Simulation summary

Q: What does r²SCAN give for Pt₂Co₃Nb₂ (C2/m)?
A: The intraband plasma frequency is 3.28 eV, the square root of the mean-square Fermi velocity is 3.02 ×10⁵ m/s, the λ × ρ_0 is 15.5 ×10⁻¹⁶ Ω m², the lowest plasma frequency ω_p is 2.60 eV, the max. plasma freq. is 3.90 eV and the resistivity–mean free path product along the best axis is 11.2 ×10⁻¹⁶ Ω m².

Q: What does r²SCAN give for Ga₅MgCa₆ (Cmmm)?
A: The intraband plasma frequency is 4.70 eV, the square root of the mean-square Fermi velocity is 6.66 ×10⁵ m/s, the λ × ρ_0 is 15.8 ×10⁻¹⁶ Ω m², the lowest plasma frequency ω_p is 3.81 eV, the max. plasma freq. is 5.12 eV and the resistivity–mean free path product along the best axis is 13.2 ×10⁻¹⁶ Ω m².

Q: What does r²SCAN give for Au2GaBi (R-3m)?
A: The intraband plasma frequency is 7.89 eV, the square root of the mean-square Fermi velocity is 11.4 ×10⁵ m/s, the λ × ρ_0 is 9.47 ×10⁻¹⁶ Ω m², the lowest plasma frequency ω_p is 7.69 eV, the max. plasma freq. is 8.28 eV and the resistivity–mean free path product along the best axis is 8.52 ×10⁻¹⁶ Ω m².

Task: estimate the r²SCAN result for Pt₂NiLa₃ (Pnma).
Answer: intraband plasma frequency 1.97 eV, square root of the mean-square Fermi velocity 2.37 ×10⁵ m/s, λ × ρ_0 32.9 ×10⁻¹⁶ Ω m², lowest plasma frequency ω_p 1.48 eV, max. plasma freq. 2.55 eV and resistivity–mean free path product along the best axis 20.7 ×10⁻¹⁶ Ω m²

Task: estimate the r²SCAN result for GdCr4Al8 (I4/mmm).
Answer: intraband plasma frequency 2.09 eV, square root of the mean-square Fermi velocity 3.23 ×10⁵ m/s, λ × ρ_0 37.8 ×10⁻¹⁶ Ω m², lowest plasma frequency ω_p 1.59 eV, max. plasma freq. 2.30 eV and resistivity–mean free path product along the best axis 31.9 ×10⁻¹⁶ Ω m²

Task: estimate the r²SCAN result for Pd3Au2Zn (Cmmm).
Answer: intraband plasma frequency 5.48 eV, square root of the mean-square Fermi velocity 9.75 ×10⁵ m/s, λ × ρ_0 16.3 ×10⁻¹⁶ Ω m², lowest plasma frequency ω_p 5.01 eV, max. plasma freq. 5.95 eV and resistivity–mean free path product along the best axis 13.3 ×10⁻¹⁶ Ω m²

Q: What does r²SCAN give for AgFe₄Ti₅ (P4/mmm)?
A: The intraband plasma frequency is 3.02 eV, the square root of the mean-square Fermi velocity is 3.06 ×10⁵ m/s, the λ × ρ_0 is 18.6 ×10⁻¹⁶ Ω m², the lowest plasma frequency ω_p is 0.66 eV, the max. plasma freq. is 3.67 eV and the resistivity–mean free path product along the best axis is 12.7 ×10⁻¹⁶ Ω m².

Task: estimate the r²SCAN result for NaCa5O6 (C2/m).
Answer: intraband plasma frequency 1.33 eV, square root of the mean-square Fermi velocity 1.17 ×10⁵ m/s, λ × ρ_0 36.8 ×10⁻¹⁶ Ω m², lowest plasma frequency ω_p 1.29 eV, max. plasma freq. 1.38 eV and resistivity–mean free path product along the best axis 34.1 ×10⁻¹⁶ Ω m²